| compound | method | remark | thermochemical threshold at 0 K [eV] |
|---|---|---|---|
| electron-attachment-induced fragmentation of vapor-phase IrCl₃(OH) into IrCl₂(OH)⁻ and neutral Cl | B2GP-PLYP-D3(BJ)//ωB97X-D3(BJ) | not checked against measurements | -0.51 |